Computed values

Crystal & Symmetry & Case & Theory & Calculated E_g^dir [eV] & expt. \\
\hline
NaRbTeCl6 & P312 & - & AK13 & 3.626 & - \\
ScAlN2 & P4/mmm & - & DD-r2SCANH & 1.809 & - \\
AlInB2P4 & Pmm2 & at 10 GPa & hybrid DFT (HSE06) & 0.908 & - \\
AlIrTaLi & F-43m & +1.5% biaxial strain in the (001) plane & r2SCANh & 1.988 & - \\
Bi2Sb2S3Se3 & R3m & - & rVV10 & 0.297 & - \\
8H-zinc monosulfide & P6_3mc & at 6 GPa & DFT (r2SCAN) & 3.031 & ZnS (8H, P63mc) at ambient pressure: band gap = 3.83 eV \\
SnMg3Te4 & R-3m & - & hybrid DFT (HSE06) & 1.603 & - \\
Hg3MgS4 & P-4m2 & - & PBE0 & 1.829 & - \\
Ag2SrSiS4 & I222 & on the lattice of BaAg2SiS4 & optB88-vdW & 1.393 & - \\
YHAt2 & P6_3/mmc & - & DFT-LDA & 2.699 & - \\
In4Al3P6Bi & Cm & - & DFT (PBEsol) & 0.489 & - \\
GaInB2As4 & Amm2 & - & DFT-LDA & 0.329 & - \\